First-principles data

r2SCAN+rVV10 run on Bi4TeS5 in P21/m finished: volume = 27.8 Å³ per atom
r2SCAN+rVV10 run on RhGa3P2 in Cm finished: volume = 18.0 Å³ per atom
r2SCAN meta-GGA run on MgSiN2 in R-3m finished: volume = 8.4 Å³ per atom
r2SCAN+rVV10 run on Mo2PN4 in R-3m finished: volume = 9.8 Å³ per atom
r2SCAN meta-GGA run on Ag5(BF4)2F4 in P-1 finished: volume = 13.1 Å³ per atom
r2SCAN+rVV10 run on Pd5Te3 in Cmcm finished: volume = 18.8 Å³ per atom
r2SCAN meta-GGA run on Mg3Ru2In5 in C2/m, no spin finished: volume = 23.9 Å³ per atom
r2SCAN meta-GGA run on Ge3WN6 in P3m1 finished: volume = 11.8 Å³ per atom
r2SCAN meta-GGA run on ScTa3Fe6Co2 in P3m1 finished: volume = 13.6 Å³ per atom
r2SCAN+rVV10 run on PbZr3O2 in P-4m2 finished: volume = 17.1 Å³ per atom
r2SCAN meta-GGA run on Ba2MgTeS2 in Pnma finished: volume = 31.1 Å³ per atom
r2SCAN+U run on Ni3VO5 in P-1 finished: volume = 10.0 Å³ per atom